DFT results

Crystal	Symmetry	Case	Functional	Remark	Electron affinity [eV]
Mg3BN3(110)	P4/mmm	10.9 Å thick layer	TPSS	-	3.05
InGa4As5	I-4m2	(100) surface, 8.1 Å film	HISS+SOC	-	3.72
PdBaO3(10-10)	P63mc	4.9 Å thick layer	HSE06 hybrid DFT	-	1.49
SnPb2Se3(100)	Cmmm	9.1 Å thick layer	WC	-	3.78
Ti2GeO6	P42/mnm	(001) surface, 13.2 Å film	HSE06 hybrid DFT	-	3.83
GaTlSe2(100)	I4/mcm	15.9 Å thick layer	r2SCAN meta-GGA	-	5.00
SnPbMgS3(11-20)	P3m1	5.9 Å thick layer	HISS	-	3.86
Pt2SSe2Te	P21	freestanding sheet, 4-layer-thick film	rev-vdW-DF2	doubtful	5.49
CrSCl	Pmmn	freestanding sheet, 2-layer-thick film	r2SCAN meta-GGA	-	5.83
BiYO4(010)	C2/c	16.6 Å thick layer	r2SCAN+D3(BJ)	-	6.09
CdO(0001)	P63/m	3.7 Å thick layer	GGA-PBEsol	-	4.43
ordered Cd0.2Hg0.8Te(100)	Imm2	6.9 Å thick layer	GGA-PBEsol	doubtful: the cells may differ in a second way, such as a distortion that only some of them made, so their differences needn't come from the stated change	4.05